First-principles data

1. Ag2Ga3 in P-3m1: HSE06 lowest q = 0 optical phonon frequency ν_opt (minus sign if imaginary) 47.11 1/cm
2. AlSi2Y2 in Immm: HSE06 (remark: without LO-TO splitting) highest-frequency Γ mode without LO–TO splitting 386 1/cm